DFT results

crystal & symmetry & functional & result \\
\hline
Heusler MnPd$_2$Ge & Fm$\bar{3}$m & r²SCAN+DMFT at 600 K with a fixed double counting, paramagnetic, with an assumed rate for phonons & DMFT resistivity at 600 K 73 μΩ cm; thermopower at 600 K from DMFT 23 μV K⁻¹ \\
orthorhombic NiMnSi & - & r²SCAN+DMFT at 600 K with a fixed double counting, paramagnetic, with an assumed rate for phonons & DMFT resistivity at 600 K 200 μΩ cm; DMFT thermopower in the paramagnetic state at 600 K 2 μV K⁻¹ \\